Simulation summary

According to rev-vdW-DF2, interstitial N in the Pt(111) subsurface (2.1 N atoms/nm², most stable site up to 2.15 Å deep) has a largest displacement of a host atom of 0.34 Å and a strain energy of the host lattice of 1.02 eV. According to rev-vdW-DF2, interstitial O in the subsurface of Al/Ni-terminated NiAl(110) (the most weakly bound atom of an adsorbed layer of 5.7 O atoms/nm² (4 per cell), with the others left on the surface, most stable site up to 2.15 Å deep) has a largest displacement of a host atom (in the cell, from all its O atoms together) of 0.52 Å and a strain energy of the host lattice (in the cell, from all its O atoms together) of 1.66 eV. According to rev-vdW-DF2, the transition state for diffusion of H into the Rh(100) surface (1.7 H atoms/nm², between its most stable site on the surface and that up to 2.15 Å deep) has a largest displacement of a host atom of 0.34 Å and a strain energy of the host lattice of 0.46 eV. At the rev-vdW-DF2 level, subsurface N interstitial at the Al-terminated θ-CuAl2(001) surface (the most weakly bound atom of an adsorbed layer of 9.6 N atoms/nm² (7 per cell), with the others left on the surface, most stable site up to 2.15 Å deep) (remark: the layer reconstructs the surface, and other reconstructions may be lower; a whole plane shifted sideways, so it may depend on the slab's size; metastable, as a structure with another adatom moved lies lower) shows a largest displacement of a host atom (in the cell, from all its N atoms together) of 1.59 Å and a strain energy of the host lattice (in the cell, from all its N atoms together) of 3.57 eV. At the rev-vdW-DF2 level, an adatom of fluorine on the IrSi(011) surface terminated by silicon atoms (axes b < a < c, the most weakly bound atom of an adsorbed layer of 10.2 F atoms/nm² (8 per cell), with the others left on the surface, most stable site) (remark: metastable, as a structure with another adatom moved lies lower) shows a largest displacement of a host atom (in the cell, from all its F atoms together) of 0.91 Å and a strain energy of the host lattice (in the cell, from all its F atoms together) of 4.38 eV. At the rev-vdW-DF2 level, interstitial H in the subsurface of Ni/Si-terminated NiSi(010) (axes b < a < c, 1.7 H atoms/nm², most stable site 2.15 to 4.3 Å deep) shows a largest displacement of a host atom of 0.13 Å and a strain energy of the host lattice of 0.17 eV. According to rev-vdW-DF2, atomic H on the Ru/Si-terminated CsCl-type RuSi(110) surface (the most weakly bound atom of an adsorbed layer of 9.6 H atoms/nm² (7 per cell), with the others left on the surface, most stable site) has a largest displacement of a host atom (in the cell, from all its H atoms together) of 0.16 Å and a strain energy of the host lattice (in the cell, from all its H atoms together) of 0.22 eV. According to rev-vdW-DF2, interstitial C in the subsurface of Al/Sc-terminated Al3Sc(111) (1.1 C atoms/nm², most stable site up to 2.15 Å deep) has a largest displacement of a host atom of 0.17 Å and a strain energy of the host lattice of 0.18 eV. According to rev-vdW-DF2, the transition state for diffusion of H into the Cu(111) surface (2.0 H atoms/nm², between its most stable site up to 2.15 Å deep and that 2.15 to 4.3 Å deep) has a largest displacement of a host atom of 0.17 Å and a strain energy of the host lattice of 0.22 eV. According to rev-vdW-DF2, atomic C on the stepped Mo(321) surface (1.8 C atoms/nm², most stable site) has a largest displacement of a host atom of 0.28 Å and a strain energy of the host lattice of 0.43 eV. At the rev-vdW-DF2 level, the transition state for diffusion of H into the Si-terminated PtSi(011) surface (axes b < a < c, 1.3 H atoms/nm², between its most stable site up to 2.37 Å deep and that 2.37 to 4.73 Å deep) shows a largest displacement of a host atom of 0.32 Å and a strain energy of the host lattice of 0.51 eV. At the rev-vdW-DF2 level, the saddle point for O migration into the Ru(0001) surface (the most weakly bound atom of an adsorbed layer of 5.2 O atoms/nm² (3 per cell), with the others left on the surface, between its most stable site on the surface and that up to 2.15 Å deep) shows a largest displacement of a host atom (in the cell, from all its O atoms together) of 1.16 Å and a strain energy of the host lattice (in the cell, from all its O atoms together) of 2.95 eV. According to rev-vdW-DF2, subsurface interstitial P under the Al-terminated RuAl(100) surface (1.4 P atoms/nm², most stable site 2.15 to 4.3 Å deep) (remark: metastable, as a structure with a displaced host atom lies over 1 eV lower) has a largest displacement of a host atom of 0.81 Å and a strain energy of the host lattice of 3.70 eV. At the rev-vdW-DF2 level, the transition state for diffusion of C into the Co/Si-terminated CoSi2(110) surface (1.2 C atoms/nm², between its most stable site up to 2.15 Å deep and that 2.15 to 4.3 Å deep) shows a largest displacement of a host atom of 1.22 Å and a strain energy of the host lattice of 2.87 eV. At the rev-vdW-DF2 level, interstitial P in the Al(111) subsurface (2.0 P atoms/nm², most stable site 2.15 to 4.3 Å deep) (remark: a host atom moved far off its site; metastable, as a structure with a displaced host atom lies lower) shows a largest displacement of a host atom of 1.43 Å and a strain energy of the host lattice of 1.74 eV. At the rev-vdW-DF2 level, the saddle point for N migration into the Ir(111) surface (1.7 N atoms/nm², between its most stable site on the surface and that up to 2.15 Å deep) shows a largest displacement of a host atom of 0.36 Å and a strain energy of the host lattice of 1.67 eV.